1. SiHMe3 adsorbed on amorphous HfO2 with 6.7 F per nm², coverage 0.84 per nm², intact: r2SCAN+rVV10 (remark: one small patch, and a learned potential made the glass; the surface is metastable, as it has a lower form) surface deformation energy 0.08 eV, energy cost of distorting the adsorbate from its free geometry to its adsorbed geometry 0.05 eV, interaction energy between the deformed adsorbate and the deformed surface -1.00 eV, Ec^nl contribution to E_ads -0.38 eV
2. trisilylamine adsorbed on GaN(0001), with OH on three in four of the top Ga atoms and H2O on the rest, coverage 0.95 per nm², intact: r2SCAN+rVV10 (remark: the slab has an unscreened polarization field; the surface is metastable, as it has a lower form) surface deformation energy 0.01 eV, energy cost of distorting the adsorbate from its free geometry to its adsorbed geometry 0.05 eV, interaction energy between the deformed adsorbate and the deformed surface -0.55 eV, Ec^nl contribution to E_ads -0.34 eV
3. MeOH adsorbed on Ge(110), with one H on each top Ge atom, coverage 0.74 per nm², intact: r2SCAN+rVV10 surface deformation energy 0.01 eV, energy cost of distorting the adsorbate from its free geometry to its adsorbed geometry 0.00 eV, interaction energy between the deformed adsorbate and the deformed surface -0.24 eV, Ec^nl contribution to E_ads -0.11 eV, adsorption ΔZPE 0.02 eV, maximum adsorbate vibrational wavenumber (harmonic approximation) 3786 cm-1
4. WF6 at the α-quartz SiO2(0001) surface, F density 9.7 per nm², coverage 0.70 per nm², intact: r2SCAN+rVV10 surface deformation energy 0.01 eV, energy cost of distorting the adsorbate from its free geometry to its adsorbed geometry 0.00 eV, interaction energy between the deformed adsorbate and the deformed surface -0.33 eV, Ec^nl contribution to E_ads -0.21 eV